DFT results

DFT (PBEsol) run on KCdP [P6_3/mmc] finished: bulk modulus = 33 GPa
DFT (PBEsol) run on Au7Zn [Fm-3m] finished: bulk modulus = 166 GPa
DFT (PBEsol) run on K2CdTiO4 [I-4] finished: bulk modulus = 44 GPa
PET-OMAD-S (machine-learned potential) run on HfZrAl2 [Amm2] finished: bulk modulus = 104 GPa
PET-MAD-S 1.6 (machine-learned potential) run on RbLi2H3 [Immm] finished: bulk modulus = 24 GPa
PET-OMat-S+D3(BJ) (machine-learned potential) run on Bi4Se4IBr3 [Cm] finished: bulk modulus = 20 GPa
DFT (PBEsol) run on Ga2GeS [I-42d] finished: bulk modulus = 62 GPa
DFT (PBEsol) run on LiAgGa2S4 [I-42m] finished: bulk modulus = 59 GPa
PET-OMat-S (machine-learned potential) run on W3RhAl4 [Cmmm] finished: bulk modulus = 178 GPa
PET-OMat-S (machine-learned potential) run on MgPb2SnTeS3 [Pm] finished: bulk modulus = 36 GPa
SevenNet-0 (machine-learned potential) run on CdGeSe2 [P4/mmm] finished: bulk modulus = 58 GPa
HISS run on MoIn4 [Im-3m] finished: bulk modulus = 84 GPa
DFT (PBEsol) run on LaNiCu2 [R-3m] finished: bulk modulus = 93 GPa
MACE-MPA-0 (machine-learned potential) run on RuCuGaAl [F-43m] finished: bulk modulus = 174 GPa
PET-MAD-S 1.6 (machine-learned potential) run on Cd2ZnSeTe2 [I-4m2] finished: bulk modulus = 44 GPa
DFT (PBEsol) run on MgZn3Se4 [P-43m] finished: bulk modulus = 61 GPa
PET-MAD-S 1.6 (machine-learned potential) run on ScPt2Zn2Ga2 [R-3m] finished: bulk modulus = 113 GPa
DFT (PBEsol) run on Be2Zn3Se3TeS [Cm] finished: bulk modulus = 69 GPa
PET-OMAD-S (machine-learned potential) run on Cs2AuH5 [I4mm] finished: bulk modulus = 11 GPa
DFT (PBEsol) run on Mn2VO4 [C2/m] (remark: not the ground state) finished: bulk modulus = 155 GPa
r2SCAN meta-GGA run on K2CaSn2S4 [C2/m] finished: bulk modulus = 19 GPa
DFT (PBEsol) run on Y2NiCu [Amm2] finished: bulk modulus = 79 GPa
GFN1-xTB (tight binding) run on GaAl2As3 [Immm] finished: bulk modulus = 81 GPa
DFT (PBEsol) run on Nb3Ta2Mo [Amm2] finished: bulk modulus = 204 GPa
DFT (PBEsol) run on TaTiMoP3 [R3] finished: bulk modulus = 199 GPa
PET-OMat-S+D3(BJ) (machine-learned potential) run on CdAlInSeTe3 [P1] finished: bulk modulus = 29 GPa
HSE06 hybrid DFT run on MgCu2Zn3 [P6/mmm] finished: bulk modulus = 82 GPa
PET-MAD-S 1.6+D3(BJ) (machine-learned potential) run on RbAuS2 [P4/mbm] finished: bulk modulus = 31 GPa
PET-OMAD-S (machine-learned potential) run on TaW3N4 [Amm2] finished: bulk modulus = 351 GPa
PET-OMAD-S (machine-learned potential) run on SrCuZnGa2 [I-4m2] finished: bulk modulus = 60 GPa
DFT (PBEsol) run on Ta2NbW3 [Cmmm] finished: bulk modulus = 258 GPa
DFT (PBEsol) run on LaNi2Ag3 [P6/mmm] finished: bulk modulus = 116 GPa